## Mg5AlZn2 (Amm2)
DFT (PBEsol) results
remark: doubtful: it includes the strain energy of another functional's geometry
energy of mixing from Mg5Al3 and Mg5Zn3 in the Amm2 structure: 6.068 meV/atom